## bixbyite In2O3 in Ia-3, Zn on In's site, charge 0, spin 1/2, on the In site with 6 O at a mean 2.19 Å, about C2 symmetry, nucleus: In with 6 O at 2.12 to 2.24 Å, 2.24 Å from the atom with the most spin, mean of 2 alike
PBEsol on HSE06 geometries results
remark: a lower, rearranged state exists
¹¹⁵In nuclear quadrupole coupling constant: 136 MHz
N↑ − N↓ in the atom's Voronoi cell: -0.002 electrons